Simulation summary

| compound | symmetry | case | theory | remark | result |
|---|---|---|---|---|---|
| Al3Ti | I4/mmm | oxygen atoms inserted at random interstitial positions, 6.2 point defects per 100 sites of the D0₂₂ lattice | DFT (PBEsol) | - | DOS at EF 0.46 states/(eV atom) |
| reaction BFCl2⁺(g) → BCl2⁺(g) + F(g) | - | - | ωB97M-V//ωB97X-D3(BJ) | not checked against measurements | 0 K dissociation energy 2.65 eV |